According to transition-state theory on rev-vdW-DF2//r2SCAN+rVV10, the reaction Hf(NMe2)4 → C8H23HfN4* + H* (by C-H scission; Hf(NMe2)4 = tetrakis(dimethylamido)hafnium) at a full inhibitor layer of benzaldehyde (bound by benzaldehyde → C7H5O* + ½ H2; 2.0 per nm²) on clean W(110) (1.48 nm² cell, gas at 10 Pa) (remark: not checked against measurements; with estimated vibrations) has an activation energy of the reaction from the adsorbed state, from the local Arrhenius slope at 250 °C of 0.53 eV, a log k (base 10, k in s⁻¹) for the surface reaction from the adsorbed state at 250 °C of 8.0, a log10 of the backward rate constant (s⁻¹) at 250 °C of 3.7 and a log10 γ (γ = reaction probability per collision) at 250 °C of -8.4. According to r2SCAN+rVV10//rev-vdW-DF2, the surface reaction Mo(N(CH₃)₂)4(ads) → Mo(CH₃NCH₂)(N(CH₃)₂)3(ads) + H(ads) on Mo(110) at a preadsorbed C coverage of 9.1 nm⁻² (1.75 nm² cell) (remark: the same calculation in rev-vdW-DF2 missed its lab check on clean surfaces' barriers; the surface itself rearranges; the layer rearranges into a lower form than its reference; it may split as it lands; the layer has a lower arrangement that the search missed; counts from the reactant's rearranged layer; may include a further rebuilding of the surface) has a barrier height from the adsorbed reactant to the transition state of 0.87 eV. According to r2SCAN+rVV10 with HSE06 band edges, a chromium atom occupying a cadmium lattice site in hexagonal CdS (remark: such peaks were too low in GaN; this method missed its lab check on levels) has a PL peak position for radiative hole capture by the 0 charge state of 0.83 eV. At the RPBE at r2SCAN's lattice level, a defect pair of a titanium atom occupying a hafnium lattice site and a nitrogen interstitial defect in monoclinic HfO₂ (P2₁/c) (charge -1, at a 3-fold site of O, C1 symmetry) (remark: the structure may be metastable in r2SCAN) shows a bond length r(N–O) in the defect centre of 1.471 Å.